First-principles data

r²SCAN+D3(BJ) gives WTiSSe₃ (C2/m, monoclinic) a lattice constant a of 26.15 Å, a lattice constant b of 3.318 Å, a lattice constant c of 5.836 Å, a density of 6.722 g/cm³, a mean distance to the nearest neighbour of 2.485 Å and a β of the conventional cell of 102.3 °.